compound, system, method, remark, electronic reaction energy [eV], reaction free energy with each gas at 1 bar (200 °C) [eV], reaction free energy with each gas at 1 bar (300 °C) [eV], reaction free energy with each gas at 1 bar (400 °C) [eV]
the reaction CoH(PF3)4(g) + 2 SiH3CH3(g) → CoSi2(s) + 4 PF3(g) + 5/2 H2(g) + 2 CH4(g), -, r2SCAN+rVV10//rev-vdW-DF2, "this method missed its lab check, putting depositions too far uphill", 0.70, -3.04, -3.77, -4.48
reaction WO2Cl2(g) + 3/2 Si2H6(g) → W(s) + SiCl2(g) + 2 SiO(g) + 9/2 H2(g), -, optB88-vdW//rev-vdW-DF2, "this method missed its lab check, putting depositions too far uphill", 3.16, -0.04, -0.65, -1.26
reaction Ru(tmm)(CO)3(g) + 4 H2O(g) → Ru(s) + 7 CO(g) + 7 H2(g), tmm: trimethylenemethane, rev-vdW-DF2, "this method missed its lab check, putting depositions too far uphill", 8.99, 1.59, 0.39, -0.82
reaction Co(Me-amd)2(g) + 4 H2O2(g) → Co(s) + 4 CO2(g) + 4 HCN(g) + 11 H2(g), "Me-amd: N,N'-dimethylacetamidinate", r2SCAN+rVV10//rev-vdW-DF2, "this method missed its lab check, putting depositions too far uphill", -2.72, -13.58, -15.33, -17.10
reaction ZrCpCl3(g) + 47/4 Al(CH3)3(g) → ZrAl3(s) + 23/4 Al(CH3)2Cp(g) + 3 AlCl(g) + 95/4 H2(g), -, optB88-vdW//rev-vdW-DF2, "this method missed its lab check, putting depositions too far uphill", 16.42, 4.47, 2.72, 0.93
reaction Ni(iPr-dad)2(g) + 10 CH3CH2OH(g) → Ni(s) + 10 CH2CHOH(g) + 4 HCN(g) + 12 CH4(g), "iPr-dad: 1,4-diisopropyl-1,4-diazabutadiene", RPBE//rev-vdW-DF2, "this method missed its lab check, putting depositions too far uphill", 5.59, -7.01, -9.28, -11.55
reaction Cu(hfac)2(g) + 14 (CH3)2NNH2(g) → Cu(s) + 14 CH3NCH2(g) + 6 HCN(g) + 4 CO(g) + 13 H2(g) + 4 N2(g) + 12 HF(g), hfac: hexafluoroacetylacetonate, RPBE//rev-vdW-DF2, "this method missed its lab check, putting depositions too far uphill", 4.56, -27.98, -33.64, -39.35